compound & case & method & remark & E$_{TS}$ − E$_{IS}$, with the adsorbed state as initial state (IS) [eV] \\
\hline
bare TiN(100) & reaction Ru(tmm)(CO)3 → Ru(tmm)(CO)2* + CO* (Ru(tmm)(CO)3 = tricarbonyl(trimethylenemethane)ruthenium) at a full inhibitor layer of octylphosphonic acid (bound by OctPO3H2 → PC8H18O3* + ½ H2; 5.0 per nm²), less one molecule per cell,, 1.78 nm² cell & optB88-vdW//r2SCAN+rVV10 & not checked against measurements; from a constrained structure, not a true saddle; its electronic state is in doubt & 3.54 \\